Within r2SCAN+rVV10, Sc5Si3(10-10) [P63/mcm]/InGaN2(100) [Pmc21] [wurtzite (11-20)] (remark: this method failed a lab check: work of separation) is found to have a separation work of 3.09 J m-2.

Pbcn FeAl3Si2(001) on Fm-3m KCl(100) was studied in r2SCAN+rVV10 (remark: this method failed a lab check: work of separation), where its separation work equals 0.477 J m-2.

Within r2SCAN+rVV10, BiOI(001) [P4/nmm]/MgSe(100) [Fm-3m] is found to have a separation work of 0.352 J m-2, a closest atomic contact across the interface of 3.33 Å and a dipole potential step across the interface of -0.476 eV.

Cr2AlC(0001) [P63/mmc]/CaO(100) [Fm-3m] was studied in r2SCAN+rVV10 (remark: this method failed a lab check: work of separation), where its separation work equals 1.14 J m-2.

Within r2SCAN+rVV10, LiCl(100) [Fm-3m]/HfSe3(001) [P21/m] is found to have a separation work of 0.274 J m-2, a closest atomic contact across the interface of 3.19 Å and a dipole potential step across the interface of 0.221 eV.

Within r2SCAN+rVV10, Fm-3m CaF2(111) on Cmc21 Rb2S3(110) is found to have a separation work of 0.261 J m-2, a closest atomic contact across the interface of 2.83 Å and a dipole potential step across the interface of 0.324 eV.

CuScO2(11-20) [P63/mmc]/BaTiO3(100) [P4mm] was studied in r2SCAN+rVV10, where its separation work equals 1.74 J m-2, its closest atomic contact across the interface equals 1.92 Å and its dipole potential step across the interface equals -1.16 eV.

a bilayer of BiOBr was studied in r2SCAN+rVV10, where its interfacial work of separation equals 0.308 J m-2, its shear-mode force constant per unit area equals 25.3 GPa/nm and its z_min(upper-layer nuclei) − z_max(lower-layer nuclei) equals 2.60 Å.